Simulation summary

CsSnGaF6 (P1), -3.6% uniaxial strain along [001] / AM05 / energy relative to the unstrained cell 1.861 meV/atom / uniaxial stress, positive in tension -0.501 GPa
Ga2GeTe (I-42d), +3% biaxial strain in the (001) plane / DFT (r2SCAN) / energy relative to the unstrained cell 12.55 meV/atom / mean in-plane stress, positive in tension 2.421 GPa
GaAl6BN8 (P-4m2), under biaxial strain of +2% in the (001) plane / DFT (r2SCAN) / energy relative to the unstrained cell 7.575 meV/atom / mean in-plane stress, positive in tension 6.151 GPa
InGa3As4 (Pmm2), -0.5% biaxial strain in the (010) plane / AM05 / energy relative to the unstrained cell 0.504 meV/atom / mean in-plane stress, positive in tension -0.673 GPa
Sr2CN2F2 (P-3m1), -1% axial strain in the [1-100] direction / optPBE-vdW / energy relative to the unstrained cell 0.421 meV/atom / uniaxial stress, positive in tension -0.654 GPa
La2Zn2PSbO2 (P4mm), +1.5% uniaxial strain along [100] / GAM / energy relative to the unstrained cell 1.347 meV/atom / uniaxial stress, positive in tension 1.684 GPa
ordered ZnSn0.5Si0.5N2 (I-4), +2% (001) biaxial strain, out-of-plane dimension fixed / DFT (PBEsol) / energy relative to the unstrained cell 10.57 meV/atom / mean in-plane stress, positive in tension 6.924 GPa
Sn3Pt2S8Se2 (P3m1), -1% uniaxial strain along [11-20] / rVV10 / energy relative to the unstrained cell 0.806 meV/atom / uniaxial stress, positive in tension -1.158 GPa
Cu2HgSiSeS2Te (Cm), -1.5% axial strain in the [100] direction / DFT (r2SCAN) / energy relative to the unstrained cell 1.467 meV/atom / uniaxial stress, positive in tension -1.399 GPa
Pt2Cu3 (R-3m), +2.4% (0001) biaxial strain, out-of-plane dimension fixed / SevenNet-l3i5 (machine-learned potential) / energy relative to the unstrained cell 20.84 meV/atom / mean in-plane stress, positive in tension 9.533 GPa
ordered In0.2Ga0.8P (R3m), -1% axial strain in the [0001] direction / SG4 / energy relative to the unstrained cell 1.041 meV/atom / uniaxial stress, positive in tension -1.485 GPa
Cd4Hg2S3TeSe2 (Cm), under biaxial strain of -1.2% in the (001) plane / Stillinger-Weber (force field) / energy relative to the unstrained cell 2.715 meV/atom / mean in-plane stress, positive in tension -1.345 GPa
YScIn2N4 (P4/mmm), +2.4% biaxial strain in the (001) plane / rSCAN / energy relative to the unstrained cell 14.24 meV/atom / mean in-plane stress, positive in tension 6.934 GPa
MgZn2O3 (I-4m2), under biaxial strain of -1% in the (001) plane / DFT (PBEsol) / energy relative to the unstrained cell 0.902 meV/atom / mean in-plane stress, positive in tension -1.010 GPa
ScAlN2 (R3m), +1% uniaxial strain along [0001] / DFT (PBEsol) / energy relative to the unstrained cell 1.049 meV/atom / uniaxial stress, positive in tension 2.845 GPa
Li2GeSe2Te (Imm2), under biaxial strain of -1.5% in the (001) plane / AM05 / energy relative to the unstrained cell 1.518 meV/atom / mean in-plane stress, positive in tension -0.608 GPa